Simulation summary

formula & space group & system & theory & remark & result \\
\hline
AlBNP & P3m1 & neutral vacant boron site (Va$_{B}$), calculated in a cell of 36 atoms & PBE+D3 & doubtful & calculated maximum gap around the Fermi energy 0.338 eV \\
(11-20)-oriented In$_2$ScAlAs$_4$ surface & P3m1 & 6.3 Å thin film & GGA-PBEsol & - & E$_{vac}$ − E$_{VBM}$ 5.03 eV \\
B2 MgAu & Pm-3m & (110) surface, 16.1 Å film & GGA-PBEsol & - & calculated E$_{gap}$ 0.00 eV \\
MnReSb8 & P1 & - & r²SCAN & doubtful: it includes the strain energy of another functional's geometry & mixing energy relative to ReSb$_4$ and MnSb$_4$ in the P-1 structure 38.19 meV per atom \\
ordered Mg$_{0.5}$Zn$_{0.5}$I$_2$ & P2/m & free-standing 2D crystal, 1L & r2SCAN+D3(BJ) & - & directionally averaged hole effective mass (harmonic mean) 0.521 mₑ \\
rhombohedral bismuth(III) telluride & R-3m & free-standing 2D crystal, layer count 2 & rev-vdW-DF2 & - & energy of cleavage 0.35 J/m2 \\
pyrite-type silicon diphosphide & Pa-3 & - & optB86b-vdW & - & DOS within ~0.4 eV of E$_F$ 0.132 states/eV per atom \\
Sc$_2$In$_3$AlN$_6$ & Pm & neutral vacant nitrogen site (Va$_{N}$) (next to 2 Al, 3 In and 1 Sc), supercell size: 24 atoms, reference: pure elements & r²SCAN & - & E$_f$ 2.89 eV \\
ZrSi$_2$ (zirconium disilicide) & Fddd & - & rev-vdW-DF2 & - & DOS within ~0.2 eV of E$_F$ 0.345 states/eV per atom \\
Ta$_4$Nb$_2$C$_2$N & P1 & - & MACE-MPA-0 (machine-learned potential) & - & modulus of rigidity (Hill average) 101.1 GPa; polycrystalline Young's modulus (Hill) 269.9 GPa; frequency of the highest optical mode at Γ in the computed cell 607.7 1/cm; mixing energy relative to Ta$_4$Nb$_2$N$_3$ and Ta$_4$Nb$_2$C$_3$ in the Cm structure 13.64 meV per atom; ν (Hill average) 0.334; polycrystalline longitudinal sound velocity 5.683 km/s \\
NiAl$_7$ & C2/m & neutral interstitial hydrogen (H$_{i}$), calculated in a cell of 32 atoms & GGA-PBEsol & - & DOS within ~0.4 eV of E$_F$ 0.353 states/eV per atom \\
CaCuPt$_4$ & Cmmm & - & r²SCAN & - & mean atomic volume 17.5 Å³ per atom \\
SnGe$_2$Si$_9$ & Cm & - & GGA-PBE & - & directionally averaged hole effective mass (harmonic mean) 0.195 mₑ \\
Cs$_2$Pt$_3$S$_2$Se$_2$ & Fmm2 & - & GGA-PBEsol & - & mean atomic volume 27.5 Å³ per atom \\
V$_6$Ni$_{16}$Si$_7$ & Fm-3m & - & MACE-MPA-0 (machine-learned potential) & - & ΔE$_f$ -0.46 eV per atom \\
PtPdSi2 & Pmc21 & (010) surface, 6.0 Å film & GGA-PBEsol & - & average nearest-neighbor distance ⟨d$_{NN}$⟩ 2.372 Å; slab thickness d between the centres of the outermost atoms 4.702 Å; minimum atomic pair distance r$_{min}$ 2.340 Å \\